First-principles data

Q: What does HSE06 ΔSCF on r2SCAN+rVV10 geometries give for a Ru atom (in O3Ru; bonded to 3 O, and to In of the surface) of reacted RuO4 (split into O3Ru (on In and P) and O (on In and P)) on clean InP(110) (adsorbate coverage of 0.68 per nm²) (remark: not checked against measurements; other products may be lower; less sure, as electrons probably drifted into a level that the hole pulls down; less sure for a transition metal in a compound)?
A: The XPS chemical shift of Ru 3d5/2 vs. Ru bonded to 4 O in RuO4(g) is -9.95 eV.

Task: estimate the PBEsol ΔSCF on r2SCAN+rVV10 geometries result for a surface Ru atom (bonded to 6 Al and 4 Ru, and to 2 C of the adsorbate; 0.2 Å above the adsorbate-free surface's top heavy atom; one of 2 alike) beside intact adsorbed phenol on clean RuAl(110) (adsorbate coverage of 1.00 per nm²) (remark: its lab check passed, but had no case like this).
Answer: Ru 3d5/2 relative binding energy (substrate line set to zero) 0.21 eV

Q: What does HSE06 ΔSCF on r2SCAN+rVV10 geometries give for a Ru atom (bonded to 4 O) of intact adsorbed RuO4 on Si(110), with one H on each top Si atom (coverage 0.80 per nm²) (remark: not checked against measurements; at best metastable, as a reacted form is lower; a bond of the surface opens; less sure, as electrons probably drifted into a level that the hole pulls down; less sure for a transition metal in a compound)?
A: The XPS chemical shift of Ru 3d5/2 vs. Ru bonded to 4 O in RuO4(g) is -6.80 eV.

Task: estimate the HSE06 ΔSCF on r2SCAN+rVV10 geometries result for a Ru atom (bonded to 10 C, and to Al of the surface) of intact adsorbed RuCp2 on bare a-Al2O3 (adsorbate coverage of 0.90 per nm²) (remark: not checked against measurements; one small patch, and a learned potential made the glass; a bond of the surface opens; less sure for a transition metal in a compound).
Answer: core-level Ru 3d5/2 binding-energy shift (relative to Ru bonded to 10 C in gaseous RuCp2) 2.26 eV

Task: estimate the r2SCAN ΔSCF on r2SCAN+rVV10 geometries result for a Ru atom (bonded to 4 O) of intact adsorbed RuO4 on Si0.5Ge0.5(100)-(2×1):Cl with one Cl per dimer atom (adsorbate coverage of 0.82 per nm²) (remark: not checked against measurements; one random arrangement of the alloy; at best metastable, as a reacted form is lower; a bond of the surface opens; less sure, as electrons probably drifted into a level that the hole pulls down; less sure for a transition metal in a compound).
Answer: XPS chemical shift of Ru 3d5/2 vs. Ru bonded to 4 O in RuO4(g) -5.86 eV and Ru 3d5/2 BE shift due to final-state effects, referenced to Ru with 4 bonded O neighbors in RuO4 vapor -3.65 eV

Q: What does r2SCAN ΔSCF on r2SCAN+rVV10 geometries give for a Ru atom (in HO3Ru; bonded to 3 O, and to 2 Ge of the surface) of reacted RuO4 (split into GeHO3Ru (with GeH from the slab, on Ge) and O (on Ge)) on H/Ge(100)-(2×1) (1 ML, one H per dimer atom) (adsorbate coverage of 0.78 per nm²) (remark: not checked against measurements; other products may be lower; less sure, as electrons probably drifted into a level that the hole pulls down; less sure for a transition metal in a compound)?
A: The XPS chemical shift of Ru 3d5/2 vs. Ru bonded to 4 O in RuO4(g) is -8.75 eV and the Ru 3d5/2 BE shift due to final-state effects, referenced to Ru with 4 bonded O neighbors in RuO4 vapor is -4.01 eV.